* GaAs (F-43m) with P on 1.56% of the As sites (3.4×10²⁰ cm⁻³), periodic array of neutral dopants, at the undoped r2SCAN lattice: r2SCAN (remark: not checked against measurements) calculated strain-only band gap change ΔEg on doping 0.015 eV